Simulation summary

K4Pt2Se3S (space group C2) by r2SCAN → highest Γ-point phonon frequency of the simulation cell 301.2 cm⁻¹, mixing energy relative to K2PtSe2 and K2PtS2 in the Immm structure 4.508 meV per atom
δ-TiCu by MACE-MPA-0 (machine-learned potential) → highest Γ-point phonon frequency of the simulation cell 259.3 cm⁻¹
SrCaCdI6 (space group P312) by HSE06+D3 → highest Γ-point phonon frequency of the simulation cell 175.5 cm⁻¹, mixing energy relative to Ca2CdI6 and Sr2CdI6 in the P-31m structure 1.446 meV per atom
PtAuAl4 (space group P4/mmm) by PET-MAD-S 1.6 (machine-learned potential) → highest Γ-point phonon frequency of the simulation cell 316.2 cm⁻¹
HfTaNbC2 (space group C2) by PET-OMAD-S (machine-learned potential) → highest Γ-point phonon frequency of the simulation cell 679.2 cm⁻¹, mixing energy relative to HfNb2C2 and HfTa2C2 in the Immm structure -2.258 meV per atom
Ca2ReNi2 (space group C2/m), keeping the Ca2MnNi2 lattice by PET-OMat-S (machine-learned potential) → highest Γ-point phonon frequency of the simulation cell 249.6 cm⁻¹
Co3Al (space group Pm-3m) by PET-OMat-S (machine-learned potential) → highest Γ-point phonon frequency of the simulation cell 355.9 cm⁻¹
In3GaNAs3 (space group Cm) by PET-OMAD-S (machine-learned potential) → highest Γ-point phonon frequency of the simulation cell 488.0 cm⁻¹
Na2MgCl4 (space group Cmmm) by PBEsol → highest Γ-point phonon frequency of the simulation cell 305.1 cm⁻¹
InGaAs2 (space group P4/nmm) by PBEsol → highest Γ-point phonon frequency of the simulation cell 213.4 cm⁻¹
PtIn (space group R-3m) by PBEsol (remark: doubtful: the cells may differ in a second way, such as a distortion that only some of them made, so their differences needn't come from the stated change) → highest Γ-point phonon frequency of the simulation cell 149.5 cm⁻¹
KHg2GaSe4 (space group I-4) by HSE06 → highest Γ-point phonon frequency of the simulation cell 225.9 cm⁻¹